DFT results

[r²SCAN with HSE06 band edges] Ruddlesden–Popper Ba3Zr2O7, Ba(i), at the defect's most favorable μ limit (remark: further charges may be stable): E_form (E_F at midgap) = 0.64 eV
[MS2] AuIn2 (Fm-3m): longitudinal velocity of sound = 3.26 km s⁻¹, transverse acoustic velocity = 1.55 km s⁻¹, Debye temperature (Θ_D) = 182 K; vs measured: Debye temperature 187 K (CaF2 type, calorimetric, from 1.4-4.2 K heat capacity, low-temperature calorimetry)
[r²SCAN+rVV10] RbNa2Au3As2 (R-3m): V_zz at the Au nucleus = -37.6 ×10²¹ V/m², electric field gradient asymmetry η at the gold nucleus = 0.12, absolute value of the nuclear quadrupole coupling constant of gold = 498 MHz, highest NQR transition frequency for Au = 249 MHz
[r2SCAN meta-GGA] NbAuAl (P-6m2): V_zz at the Au nucleus = 11.7 ×10²¹ V/m², electric field gradient asymmetry η at the gold nucleus = 0.00
[HSE06 with spin–orbit coupling] In0.875Al0.125P0.3125Sb0.6875/ZnxCd1−xTe (x = 0.8125), strained to CdSe0.5Te0.5 (110) (remark: the hole barrier from the first layer into the second missed its lab check): calculated E_g(In0.875Al0.125P0.3125Sb0.6875) = 0.359 eV
[r²SCAN with spin–orbit coupling] CrPdAu6 (P4/mmm): m_L(Cr) with spins along the c direction = -0.018 μ_B, local orbital moment on Cr for spin quantisation along the a axis = -0.016 μ_B
[HSE06 hybrid DFT] half-Heusler TaPtGa, v(Ta): (3-/2-) CTL above the VBM = 1.02 eV, (3-/2-) CTL below the CBM = 0.61 eV
[r²SCAN with spin–orbit coupling] MnPd5Al2 (I4/mmm): m_L(Mn) with spins along the c direction = 0.014 μ_B, local orbital moment on Mn for spin quantisation along the a axis = 0.012 μ_B
[r²SCAN+rVV10] SrAuVTe3 (P21/m): V_zz at the Au nucleus = 8.94 ×10²¹ V/m², electric field gradient asymmetry η at the gold nucleus = 0.62
[r²SCAN+rVV10] InAlSeS2 (Cmc2_1): root-mean-square displacement of In along one axis at 0 K = 0.042 Å, root-mean-square displacement of Al along one axis at 0 K = 0.053 Å, root-mean-square displacement of Se along one axis at 0 K = 0.044 Å, root-mean-square displacement of S along one axis at 0 K = 0.053 Å
[r²SCAN with HSE06 band edges] Ba2LaTaO6 (P2_1/c), La(Ta), at the defect's most favorable μ limit (remark: further charges may be stable): E_form (E_F at midgap) = 0.57 eV
[r²SCAN with HSE06 band edges] Ba3P6O6N8 (P-3), Sm on Ba's site, site 1a at 0 0 0, in equilibrium with the phases into which the crystal would decompose: formation energy at the VBM for charge state +1 = -1.08 eV
[r2SCAN meta-GGA] V3Cr2Rh (P4/mmm): universal anisotropic index = 0.54
[r²SCAN+rVV10] Rb2Hg2CdSe4 (C2/m): V_zz at the Hg nucleus = 22.6 ×10²¹ V/m², electric field gradient asymmetry η at the mercury nucleus = 0.54
[r²SCAN with HSE06 band edges] BaTi4O9 (BT4) (Pmmn), Ti(i) (remark: further charges may be stable): (2+/3+) CTL below the CBM = 0.87 eV
[r2SCAN meta-GGA] Chevrel-phase lead molybdenum sulfide: DOS at E_F with SOC = 0.43 per eV per atom